DFT results

When SrMg2GaSi (I4mm) is calculated with DFT (r2SCAN), the avg. Bader vol. (Sr) is 20.4 Å3, the avg. Bader vol. (Mg) is 8.0 Å3, the avg. Bader vol. (Ga) is 39.2 Å3 and the avg. Bader vol. (Si) is 40.2 Å3.

We ran r2SCAN+rVV10 on Ag3IrI2Cl6 (C2/m) and found that its avg. Bader vol. (Ag) is 19.2 Å3, its avg. Bader vol. (Ir) is 14.3 Å3, its avg. Bader vol. (I) is 37.3 Å3 and its avg. Bader vol. (Cl) is 24.9 Å3.

When YZnGe2 (I4/mmm) is calculated with DFT (r2SCAN), the avg. Bader vol. (Y) is 15.5 Å3, the avg. Bader vol. (Zn) is 15.1 Å3 and the avg. Bader vol. (Ge) is 23.6 Å3.

When Y2Pd3CuGe4 (P-4m2) is calculated with DFT (r2SCAN), the avg. Bader vol. (Y) is 16.0 Å3, the avg. Bader vol. (Pd) is 20.5 Å3, the avg. Bader vol. (Cu) is 14.5 Å3 and the avg. Bader vol. (Ge) is 18.0 Å3.

When La7AuBr12 (P-1) is calculated with r2SCAN+rVV10, the avg. Bader vol. (La) is 24.1 Å3, the avg. Bader vol. (Au) is 39.1 Å3 and the avg. Bader vol. (Br) is 39.7 Å3.

We ran DFT (r2SCAN) on Cs3Sn2(SO4)2Cl3 (C2/m) and found that its avg. Bader vol. (Cs) is 37.6 Å3, its avg. Bader vol. (Sn) is 26.1 Å3, its avg. Bader vol. (S) is 3.6 Å3, its avg. Bader vol. (Cl) is 35.0 Å3 and its avg. Bader vol. (O) is 17.1 Å3.

We ran DFT (r2SCAN) on Y3MgAgAu2In2 (Amm2) and found that its avg. Bader vol. (Y) is 16.5 Å3, its avg. Bader vol. (Mg) is 7.6 Å3, its avg. Bader vol. (Ag) is 29.1 Å3, its avg. Bader vol. (Au) is 33.7 Å3 and its avg. Bader vol. (In) is 25.8 Å3.

We ran r2SCAN+rVV10 on BaZn2SnBi (P4/nmm) and found that its avg. Bader vol. (Ba) is 28.1 Å3, its avg. Bader vol. (Zn) is 19.6 Å3, its avg. Bader vol. (Sn) is 31.8 Å3 and its avg. Bader vol. (Bi) is 33.6 Å3.